| crystal | case | theory | remark | result |
|---|---|---|---|---|
| γ-InSe (R3m) with P on 3.12% of the Se sites (5.3×10²⁰ cm⁻³) | bulk layered crystal, periodic array of neutral dopants, site beside 3 In (in its layer's lower half, along z), at the undoped r2SCAN+rVV10 lattice, site symmetry 3m, no spin-orbit coupling | LAK on r2SCAN+rVV10 geometries | not checked against measurements; another form is close in energy, and other methods may prefer it | impurity scattering potential for holes (rms matrix element times cell volume) at q = 0.52 Å⁻¹ and 0.36 eV from the valence band edge 210 eV Å³ |
| crystalline GaP (F-43m) containing 6.25 Ge_P impurities per hundred P sites (1.5×10²¹ cm⁻³) | neutral dopants in a periodic supercell, undoped r2SCAN lattice parameters, without SOC | TASK on r2SCAN geometries | not checked against measurements | impurity scattering potential for holes (rms matrix element times cell volume) at q = 0.81 Å⁻¹ and 0.29 eV from the valence band edge 160 eV Å³ |